[rev-vdW-DF2] cyclo[C(CF3)CHC(CF3)OSiO] adsorbed on Rh(111): smallest bond length between C of the adsorbate and Rh of the surface = 2.13 Å, smallest bond length between O of the adsorbate and Rh of the surface = 2.28 Å, smallest bond length between Si of the adsorbate and Rh of the surface = 2.28 Å, longest F-C bond length in the adsorbate = 1.37 Å, maximum C–C bond distance in the adsorbate = 1.54 Å, longest C-O bond length in the adsorbate = 1.45 Å
[rev-vdW-DF2] adsorbed CH3C(CH)OH on Al/Rh-terminated RhAl(110): smallest bond length between C of the adsorbate and Rh of the surface = 2.10 Å, smallest bond length between C of the adsorbate and Al of the surface = 2.36 Å, smallest bond length between O of the adsorbate and Al of the surface = 2.01 Å, longest C-H bond length in the adsorbate = 1.11 Å, maximum C–C bond distance in the adsorbate = 1.50 Å, C–O bond distance in the adsorbate = 1.46 Å